Calculated properties

Compound, Symmetry, System, Theory, Result
Ni5Fe3, Cmmm, -, "r²SCAN+DMFT at 600 K with a fixed double counting, paramagnetic, with an assumed rate for phonons", DMFT-calculated specific electrical resistance at 600 K 86 μΩ·cm; Seebeck coefficient S at T = 600 K from dynamical mean-field theory 9.5 uV/K
Pr2Pt4Al3, Cmce, (101) surface, r2SCAN, work function 3.99 eV
spinel Rh2CdO4, -, -, HSEsol, enthalpy of formation -1.09 eV atom⁻¹
half-Heusler PdYSb, -, -, HSE06, calculated band gap 0.44 eV
GaSiO3, I4_1/a, -, r²SCAN+rVV10, net magnetization 0.00 Bohr magnetons per atom
CaMgF4, Cmc21, (021) surface, r²SCAN+rVV10, surface energy per unit area 0.79 J/m2
In8CoLi2, P4/mmm, -, r2SCAN, current spin polarization P (majority minus minority) 0.00 %; smallest unscreened plasma frequency for any polarisation direction 3.67 eV; ωp (maximum over directions) 5.08 eV; ρλ product 17.2 10⁻¹⁶ Ω m²; product of bulk resistivity and mean free path along the most favourable axis 14.6 10⁻¹⁶ Ω m²; ρλ figure of merit along the least favorable axis 26.3 10⁻¹⁶ Ω m²
monoclinic Cu2GeS3, -, -, r²SCANh, atomic volume 18.3 Å³/atom